DFT results

orthorhombic TmRhGa [Pnma], (210) facet by RPBE => DFT (RPBE) adsorption energy for C* 2.86 eV
tetragonal TaMo2B2 [P4/mbm], (201) facet, slab: large by RPBE => DFT (RPBE) adsorption energy for C* 1.89 eV, DFT (RPBE) adsorption energy for O* -1.45 eV, RPBE adsorption energy difference E_ads(C) − E_ads(O) 3.34 eV
Pt10Ag7GaB2 [Cm], (001) surface, slab: large by RPBE => DFT (RPBE) adsorption energy for C* 5.17 eV, CH3 adsorption energy (RPBE) 1.44 eV, relative adsorption energy Ead(C) − Ead(CH3) at the RPBE level 3.73 eV
Ni4B3 [P21/c] by RPBE (remark: +1.65 eV on another face) => DFT (RPBE) adsorption energy for C* 2.41 eV
Mo2Ru5Zn3 [Cmcm], (001) surface by RPBE => DFT (RPBE) adsorption energy for C* 2.92 eV
ScCu4Al [F-43m], (111) surface by RPBE => DFT (RPBE) adsorption energy for C* 2.66 eV
MgNi2Sn [Fm-3m], (110) surface by RPBE => DFT (RPBE) adsorption energy for C* 2.34 eV, DFT (RPBE) adsorption energy for O* -0.31 eV, RPBE adsorption energy difference E_ads(C) − E_ads(O) 2.66 eV
rhombohedral Pd2GaSn3 [R-3m], (10-14) facet, slab: large by RPBE => DFT (RPBE) adsorption energy for C* 4.47 eV, CH3 adsorption energy (RPBE) 0.76 eV, relative adsorption energy Ead(C) − Ead(CH3) at the RPBE level 3.71 eV
Co2Ni7Si3 [P4/mmm], (113) surface by RPBE => DFT (RPBE) adsorption energy for C* 2.04 eV, DFT (RPBE) adsorption energy for O* -0.06 eV, RPBE adsorption energy difference E_ads(C) − E_ads(O) 2.10 eV